DFT results

Ta3Cr2NbC6 (space group Pmm2) / LDA / density of states within about 0.4 eV of the Fermi level 0.460 states/eV per atom / spin polarisation near the Fermi level 25.23 % / largest spin moment on one atom 1.749 μB
R8 Ge (space group R3̄), substitutional silicon atom (site 1 of 2), 1 in 32 / GFN1-xTB (tight binding) / density of states within about 0.4 eV of the Fermi level 0.145 states/eV per atom
In₄TeSe₂S (space group Pm) / PBE+D3(BJ) / mean distance from Se to its 3 nearest neighbours 2.667 Å / mean distance from Te to its 3 nearest neighbours 2.815 Å
Bi₂O₃(0001) (space group R3̄c), 4.6 Å film / r²SCAN / computed band gap 2.23 eV [measured: bulk Bi2O3 (α): band gap = 2.85 eV (indirect)]